{"formula": "monoclinic yttrium scandium aluminum nitride YSc3Al2N6", "sg": "Pm, No. 6", "xc": "GGA-PBE", "CBM effective mass [m0]": 0.53}
{"formula": "orthorhombic WTeMoO9", "sg": "Amm2, No. 38", "xc": "GGA-PBE", "CBM effective mass [m0]": 0.34}
{"formula": "Hf2Zr2S5Se3", "case": "sheet", "xc": "GGA-PBEsol", "CBM effective mass [m0]": 0.35}
{"formula": "rhombohedral scandium aluminum gallium oxide Sc2AlGaO6", "sg": "R3, No. 146", "xc": "WC", "CBM effective mass [m0]": 0.59}